formula & space group & system & method & remark & magnetic moment [μB per atom] \\
\hline
Rh3Ni7 & C2/m & (100) surface, 12.7 Å film & DFT (PBEsol) & - & 0.7 \\
orthorhombic CoPd3Zr2Si4 & C222 & - & MS-B86bl & - & 0.1 \\
tetragonal CoPdNi2 & I-4m2 & - & r2SCAN meta-GGA & - & 0.9 \\
rutile vanadium dioxide & - & (110)-oriented surface, 12.8 Å thick film & DFT (PBEsol) & - & 0.3 \\
tetragonal ZrMn2B2 & I4/mmm & (100)-oriented surface, 6.7 Å thick film & DFT (PBEsol) & - & 0.6 \\
tetragonal Ti4IrCo & P4/mmm & (101)-oriented surface, 11.5 Å thick film & r2SCAN meta-GGA & - & 0.2 \\
orthorhombic CrSbS3 (chromium antimony trisulfide) & Pnma & - & DFT-LDA & - & 0.6 \\
tetragonal RuFe2Al3 & P4/mmm & (110)-oriented surface, 6.2 Å thick film & HISS & doubtful: the cells may be in different spin or electronic states, so their differences needn't come from the stated change & 0.8 \\
Ti3Ru & Fm-3m & - & r²SCAN+SOC & - & 0.7 \\
tetragonal BaMn2Bi2 & I4/mmm & (100)-oriented surface, 6.8 Å thick film & HSE06 hybrid DFT & not the ground state & 1.5 \\
monoclinic Eu2Ca4Sn5Pb3 & C2 & - & HSE06 hybrid DFT & - & 1.0 \\
orthorhombic TiMnSb & Pnma & (010)-oriented surface, 5.7 Å thick film & r2SCAN meta-GGA & doubtful & 0.7 \\
tetragonal Cs4RuO4 & I4/m & (100)-oriented surface, 12.8 Å thick film & HISS & not the ground state & 0.2 \\
monoclinic La4MoSeS2Te8 & Cm & - & optB88-vdW & - & 0.1 \\
hexagonal MoCo2 & P63/mmc & (10-10)-oriented surface, 12.0 Å thick film & MS1 & - & 1.0 \\
monoclinic VSnS4 & P21/c & (001)-oriented surface, 12.4 Å thick film & r2SCAN meta-GGA & - & 0.2 \\
monoclinic GdLuNi4Al10 & C2/m & - & DFT (PBEsol) & - & 0.4 \\
Mn2AlSi & - & (100) surface slab, approximately 8 Å thick, indexed in the unit cell of the ordered structure & DFT-LDA & - & 1.1 \\
Fe2Co2PtNi & P-3m1 & (10-10) surface, 7.0 Å film & DFT (PBEsol) & doubtful: the cells may differ in a second way, such as a distortion that only some of them made, so their differences needn't come from the stated change & 1.6 \\
monoclinic Ni2Cu & C2/c & (110)-oriented surface, 10.7 Å thick film & WC & - & 0.3 \\
TiVCoAl & - & (110) surface slab, thickness ~8 Å, Mg replacing the outermost Al atoms & r2SCAN meta-GGA & doubtful & 0.4 \\
tetragonal Co4ZnGa3 & P4/mmm & (110)-oriented surface, 4.0 Å thick film & r2SCAN meta-GGA & - & 0.7 \\
VMn2Co & Fm-3m & (110) surface, 8.0 Å film & r2SCAN meta-GGA & doubtful & 1.4 \\
Co2PtNi2 & - & (110) film, about 7 Å thick (on the ordered crystal's own axes), with Mn for the outermost Pt & r2SCAN meta-GGA & - & 1.5 \\